Calculated properties

| compound | system | theory | remark | activation barrier from the adsorbed state [eV] | ΔETS (vs. separated reactants) [eV] |
|---|---|---|---|---|---|
| a-Si3N4 with 4.3 F/nm² and 4.3 NH/nm² | reaction N-H* + Ru(dmbd)(CO)3 → N-Ru(CO)3(dmbd·H)* (Ru(dmbd)(CO)3 = tricarbonyl(2,3-dimethylbutadiene)ruthenium), 1.16 nm² surface unit cell | ωB97M-V//r²SCAN+rVV10 | r2SCAN+rVV10 missed its lab check on barriers; its edge-sharing tetrahedra may be unusually reactive; one patch of a glass that a learned potential made; the slab has a lower form | 2.34 | 1.46 |
| H-passivated Si(110) with a single H bonded to every outermost Si atom | reaction Si-H* + Hf(MeCp)2Me(OMe) → Si-Me* + HfH(MeCp)2(OMe) (Hf(MeCp)2Me(OMe) = methoxo(methyl)bis(methylcyclopentadienyl)hafnium), 1.25 nm² surface unit cell | ωB97M-V//r²SCAN+rVV10 | r2SCAN+rVV10 missed its lab check on barriers | 2.15 | 1.44 |